Simulation summary

## KC₂N₂I [C2/m, No. 12], +1% axial strain in the [010] direction
HSE06 hybrid DFT results
theoretical bandgap: 5.91 eV

## Mn₃FeNi₄ [P4/mmm, No. 123]
r2SCAN meta-GGA results
theoretical bandgap: 0.00 eV

## orthorhombic SiS₂ [Ibam, No. 72]
RS-DDH results
theoretical bandgap: 4.74 eV

## SrTiH4 [R-3m], at 2 GPa
PBEsol+DMFT results
theoretical bandgap: 0.00 eV